Simulation summary

MgSnO3 in R3c / a learned potential, quasi-harmonic to first order, on a structure that the potential relaxed and DFT didn't / mean linear thermal expansion at 300 K by a learned potential: 6.4 10⁻⁶/K / mean linear thermal expansion from 300 to 1000 K by a learned potential: 8.2 10⁻⁶/K / mean Grüneisen parameter at 300 K by a learned potential: 1.25 / thermal pressure coefficient at 300 K by a learned potential: 3.48 MPa/K / thermal expansion along a at 300 K by a learned potential: 6.6 10⁻⁶/K / thermal expansion along b at 300 K by a learned potential: 6.6 10⁻⁶/K
monoclinic K2TeBr6 in P21/c / a learned potential, quasi-harmonic to first order, on a structure that the potential relaxed and DFT didn't / mean linear thermal expansion at 300 K by a learned potential: 39.5 10⁻⁶/K / mean Grüneisen parameter at 300 K by a learned potential: 1.37 / thermal pressure coefficient at 300 K by a learned potential: 1.70 MPa/K